1. orthorhombic Li3Ag2F5 [No. 71]: SevenNet-0 (machine-learned potential) (remark: doubtful: it relaxed to a cell whose proportions differ from the given one's by over 8%) largest normal-mode wavenumber at the simulation cell's Brillouin-zone center 425.4 cm⁻¹